DFT results

## Hg2Cd2ZnTe5 (I-4m2), anion: Te
r2SCAN+rVV10 results
hydrolysis reaction energy ΔE for H2Te generation: 0.52 eV per H₂O